| Compound | Symmetry | Method | Remark | Formation energy [eV per atom] |
|---|---|---|---|---|
| ordered Cs1.5K0.5LiSb | Pm | r²SCAN | - | -0.61 |
| Mg4Pt4ZnIn3 | P-43m | PBEsol+SOC | doubtful: it includes the strain energy of another functional's geometry | -0.50 |
| Hf5CN4 | I4/mmm | N12 | doubtful: it includes the strain energy of another functional's geometry | -1.57 |
| TaTiW4Re8 | Amm2 | GGA-PBEsol | - | 0.02 |
| HfZrAl | P63/mmc | r2SCAN-L | - | -0.33 |
| Pd5Se4 | P21/c | PET-OMAD-S (machine-learned potential) | - | -0.30 |
| K2YScTe8 | P422 | HSE | - | -1.03 |
| InGa4Bi | F-43m | r²SCAN | - | 0.19 |